Computed values

## Mn₂AuC (No. 166)
PBEsol+DMFT results
largest lasting moment of a d shell in the paramagnet: 2.010 μB
largest instantaneous moment of a d shell: 2.660 μB

## Ti₂IrAl₃ (No. 194), Co_Ir center, substitution level 1/6
PBEsol+DMFT results
largest lasting moment of a d shell in the paramagnet: 0.422 μB
largest instantaneous moment of a d shell: 1.669 μB